Simulation summary

Crystal  Symmetry  System  Theory  Calculated E_g [eV]  measured
Ba₂LaSbO₆(0 1 0)  C2/m, no. 12  d_slab = 9.1 Å  PBE0@PBE  4.31  -
CaMg3F8  Pm-3m  -  PBE0@PBE  9.05  -
cubic perovskite KMnF3  Pm-3m  -  hybrid DFT (HSE06)  3.88  -
Al₃GaTeSe₃  Cm, no. 8  -  HSEsol  1.62  -
BiSbSeTe₂  R3m, no. 160  two-dimensional crystal, thickness 1 layer  DFT (r2SCAN)  1.00  -
ScZnAlO₄(112̄0)  R3m, no. 160  d_slab = 8.0 Å  HSEsol  4.72  -
KMgAs(112̄0)  P6₃mc, no. 186  d_slab = 8.9 Å  HSE06@PBE  1.20  -
rock-salt BaS  Fm-3m  (110) surface, 11.2 Å film  hybrid DFT (HSE06)  2.51  bulk BaS (NaCl structure, Fm-3m): band gap = 3.81 eV (2 K, indirect, X-Gamma)
InGaNAs  -  (11-20) film, about 7 Å thick (on the ordered crystal's own axes)  DFT (PBE)  0.21  -
TaNb₃O₁₀  Pm, no. 6  -  HSE06@PBE  4.50  -
ScInO₃(0001)  R3̄, no. 148  d_slab = 9.6 Å  HSEsol  4.42  -
BaHgO2  R-3m  (11-20) surface, 4.2 Å film  HSE06@PBE  4.17  -